Simulation summary

| crystal | symmetry | system | method | remark | result |
|---|---|---|---|---|---|
| La4InGa3O12 | P-1 | - | r²SCAN | doubtful | directional harmonic mean hole mass ⟨1/m$_h$*⟩⁻¹ 2.384 m0 |
| CoCuAl (100) surface | P2$_1$/m | 3.8 Å film | r²SCAN | - | magnetization M 0.55 μB per atom |
| Ag$_3$Ge | P6$_3$/mmc | - | r2SCAN-L | - | electronic DOS in a window of about ±0.4 eV centered on the Fermi energy 0.280 states/eV per atom |
| Sb$_6$Se$_6$TeS$_2$ | Cm | - | HSE06+D3 | - | ρ$_{calc}$ 5.625 g cm⁻³; mean distance to the closest neighbouring atom 2.690 Å; cell length a 6.948 Å; unit cell dimension b 12.04 Å; c lattice constant 10.12 Å; lattice angle β of the conventional cell 103.1 degrees |